DFT results

Within r2SCAN meta-GGA, DyCu2Si2 in #139 is found to have a Dy d partial density of states at the Fermi level of 0.36 per eV per Dy atom. Dy3MgC in Pm-3m was studied in r²SCAN+rVV10, where its Dy d partial density of states at the Fermi level equals 0.49 per eV per Dy atom.